Calculated properties

* HfNb5CN5 in P3m1, at 12 GPa: r2SCAN change in volume -3.869 %
* hexagonal InAlO3 in No. 194, under 9 GPa pressure: PBE change in volume -4.374 %
* Nd2ZnTiO6 in P4/mmm, at 10 GPa: PBEsol change in volume -4.634 %
* hexagonal dicobalt germanide in No. 194, under 2 GPa pressure: PBE change in volume -0.961 %